Simulation summary

## ALD surface step SiH₄* + F* → SiH₃* + HF* on Mo(110) with 10.7 nm⁻² of preadsorbed F, slab cell with a surface area of 1.12 nm²
r²SCAN+rVV10//rev-vdW-DF2 results
remark: the same calculation in rev-vdW-DF2 missed its lab check on clean surfaces' barriers; the layer rearranges into a higher form than its reference, and a lower one may exist; an adsorbed state may be short-lived; it may split as it lands; the layer has a lower arrangement that the search missed; the barrier may be too high, as the path starts above the reactants' lowest state; only an estimate, as no saddle converged
transition-state energy relative to the separately adsorbed reactants: 1.93 eV

## the reaction Ru(C2H5)Cl(CO)3* + H* → RuCl(CO)3* + C2H6* on Ru(0001)
rev-vdW-DF2 results
remark: this method missed its lab check; a ligand is bound by another atom than usual
transition-state energy relative to the separately adsorbed reactants: 1.18 eV